compound	symmetry	theory	remark	heat of formation [eV/atom]
magnesium lanthanum oxide (MgLa3O)	Pm-3m	DFT-HSE06	doubtful: it includes the strain energy of another functional's geometry	-1.27
TaNbAu3 intermetallic	Cmcm	AM05	doubtful: it includes the strain energy of another functional's geometry	-0.12
V4MoC4	I4/m	SG4	-	-0.53
ZrTa2C2	Immm	DFT-PBEsol	-	-0.75
Y3Ru2Pt intermetallic	P4/mmm	DFT-r2SCAN	-	-0.69
cesium sodium magnesium phosphide (CsNaMg2P2)	P4mm	PET-OMat-S (machine-learned potential)	-	-0.60
CCsFO3Sr	P-6m2	DFT-r2SCAN	-	-2.62
Cu2NS8Sb	C2	HSE06+D3(BJ)	-	0.22